Computed values

With r2SCAN+rVV10, we obtain for Sb2SeSI2 in Pm a volume of 33 Å³ per atom.

Calculations on NaZnAlF6 in P-31c with r2SCAN yield a volume of 12 Å³ per atom.

Calculations on V6IrSi in #200 with r2SCAN yield a volume of 13 Å³ per atom.

Calculations on K2TbScTe4 in P2/m with r2SCAN+rVV10 yield a volume of 34 Å³ per atom.